DFT results

Crystal, Space group, Functional, Result
KHg2UCl6, Fm-3m, r2SCAN+U, distance between the nearest uranium and chlorine atoms 2.53 Å; distance between the nearest potassium and chlorine atoms 3.14 Å; distance between the nearest mercury and chlorine atoms 4.02 Å
monoclinic Cs₃ThNp₂Se₆, C2/m, r2SCAN+rVV10, magnitude of the Np spin magnetic moment with spin-orbit coupling 3.68 Bohr magnetons; net spin moment with SOC 8.63 μB per formula unit